Compound, Symmetry, System, Method, Remark, Result
theta-aluminium oxide, -, silicon dopant on an aluminum site adjacent to interstitial hydrogen, HSE06, -, trap level Et − Ev (0/2+) 3.60 eV; trap depth Ec − Et (0/2+) 2.97 eV
Ca5Ga2As6, Pbam, "sulfur dopant on an arsenic site, 4h site at (0.16, 0.1, 0.5)", DD-RSH-CAM, further charges may be stable, trap level Et − Ev (-/+) 0.66 eV; trap depth Ec − Et (-/+) 0.09 eV
Ca4Si2O7F2, P21/c, "Ca vacancy, site 4e at 0.33 0.14 0.92", DD-RSH-CAM, -, acceptor ionization energy (-/0) 2.27 eV; trap depth Ec − Et (-/0) 6.65 eV; trap level Et − Ev (2-/-) 3.38 eV; trap depth Ec − Et (2-/-) 5.54 eV
wurtz-stannite Cu2HgSiS4, -, interstitial hydrogen, r²SCAN with HSE06 band edges, -, trap level Et − Ev (-/+) 1.20 eV; trap depth Ec − Et (-/+) 0.43 eV
AgNiSbS3, P212121, interstitial hydrogen, r²SCAN with HSE06 band edges, further charges may be stable, trap level Et − Ev (-/+) 1.13 eV; trap depth Ec − Et (-/+) 0.60 eV
KNdS2, R-3m, barium dopant on a potassium site, HSE06, 4f levels left out, trap level Et − Ev (0/+) 3.07 eV; donor ionization energy (0/+) 0.06 eV
Ag2CdSiS4, Pmn21, Cd on Ag's site, r²SCAN with HSE06 band edges, -, trap level Et − Ev (0/+) 2.16 eV; donor ionization energy (0/+) 0.04 eV
wurtzite zinc(II) oxide, P63mc, oxygen vacancy, r2SCAN, -, trap level Et − Ev (0/2+) 0.67 eV
Sr2ZnP2, Ibam, Al on Zn's site, r²SCAN+rVV10 with HSE06 band edges, -, trap level Et − Ev (0/+) 1.37 eV; donor ionization energy (0/+) 0.03 eV
moskvinite KNa2YSi6O15, -, magnesium dopant on an yttrium site, HSE06, further charges may be stable, acceptor ionization energy (-/0) 1.21 eV; trap depth Ec − Et (-/0) 5.50 eV
rhombohedral lanthanum oxide fluoride, -, oxygen self-interstitial, r²SCAN with HSE06 band edges, further charges may be stable, trap level Et − Ev (2-/0) 2.25 eV; trap depth Ec − Et (2-/0) 3.60 eV
CuInHfS4, Imma, "sulfur vacancy, atomic position 8i: 0.25, 0.25, 0.01", r²SCAN with HSE06 band edges, further charges may be stable, trap level Et − Ev (0/2+) 1.10 eV; trap depth Ec − Et (0/2+) 0.20 eV
ordered Hf0.5Zr0.5O2, Pc, "fluorine dopant on an oxygen site adjacent to a tungsten dopant on a hafnium site, ordered alloy structure", r2SCAN, -, trap level Et − Ev (2+/3+) 2.27 eV; trap level Et − Ev (+/2+) 2.54 eV; trap level Et − Ev (0/+) 3.71 eV; acceptor ionization energy (-/0) 3.87 eV
zircon-type hafnium orthosilicate, -, interstitial phosphorus, r²SCAN with HSE06 band edges, further charges may be stable, trap level Et − Ev (3-/-) 5.17 eV; trap depth Ec − Et (3-/-) 2.08 eV
Ag3NbSe2S2, Cmm2, sulfur vacancy, DD-RSH-CAM, -, acceptor ionization energy (-/0) 2.60 eV; trap depth Ec − Et (-/0) 0.38 eV
wurtzite AlN, P63mc, C on N's site next to Ga on Al's site, r2SCAN, -, trap level Et − Ev (0/+) 0.25 eV; acceptor ionization energy (-/0) 1.20 eV
Zn2Sn2AsP3, C2, interstitial hydrogen, HSE06, -, trap level Et − Ev (-/+) 1.15 eV; trap depth Ec − Et (-/+) 0.24 eV
AgCuCdSiSe4, I-4, copper vacancy, r²SCAN with HSE06 band edges, -, acceptor ionization energy (-/0) 0.07 eV; trap depth Ec − Et (-/0) 1.30 eV
SrZn2As2, P-3m1, arsenic vacancy, DD-RSH-CAM, further charges may be stable, trap level Et − Ev (2-/+) 1.15 eV; trap depth Ec − Et (2-/+) 0.17 eV
Mg6SeS5, C2/m, "magnesium vacancy, Wyckoff position 8j (0.24, 0.33, 0.75)", r²SCAN with HSE06 band edges, -, trap level Et − Ev (-/2+) 0.70 eV; trap depth Ec − Et (-/2+) 2.83 eV; trap level Et − Ev (2-/-) 0.94 eV; trap depth Ec − Et (2-/-) 2.59 eV
monoclinic hafnium dioxide, -, calcium dopant on a hafnium site adjacent to a silicon dopant on a hafnium site, r2SCAN, some electrons of Ca_Hf–Si_Hf(-3) may be the host's own; some electrons of Ca_Hf–Si_Hf(-4) may be the host's own; Ca_Hf–Si_Hf(-4) may not be converged, trap level Et − Ev (4-/3-) 4.88 eV
Sr2RhSbO6, P21/c, "N on O's site, site 4e at 0.32 0.01 0.26", HSE06, -, acceptor ionization energy (-/0) 1.56 eV; trap depth Ec − Et (-/0) 0.47 eV
magnesium carbodiimide, R-3m, interstitial copper, HSE06, -, trap level Et − Ev (-/+) 3.79 eV; trap depth Ec − Et (-/+) 1.29 eV
K6Na3GaSb4, P63/mmc, "antimony vacancy, Wyckoff position 2a (0, 0, 0)", r²SCAN+rVV10 with HSE06 band edges, further charges may be stable, trap level Et − Ev (2+/3+) 0.02 eV; trap depth Ec − Et (2+/3+) 1.36 eV; trap level Et − Ev (+/2+) 0.69 eV; trap depth Ec − Et (+/2+) 0.69 eV; trap level Et − Ev (0/+) 1.35 eV; donor ionization energy (0/+) 0.03 eV